Simulation summary

| Compound | Space group | System | Method | Result |
|---|---|---|---|---|
| LaAgPb2Al | I-4m2 | - | r2SCAN meta-GGA | volume 27 Å^3/atom |
| CO2 | P4_2/mnm, tetragonal | P = 4 GPa | PBEsol+D3(BJ)-ATM | computed lowest direct band-gap energy E_dir 7.225 eV |
| SrPdFeAs2 | F222, orthorhombic | uniaxial strain ε = +2.4% along [001] | DFT (PBEsol) | longest Sr bond length in the first coordination shell 3.526 angstrom; average strain perpendicular to the loading direction -0.731 % |
| ordered CdPb2Se1.5S1.5 | P1, triclinic | in the unit cell of Cd2Hg4Se3S3 | HSE06 hybrid DFT | computed bandgap 1.8 eV |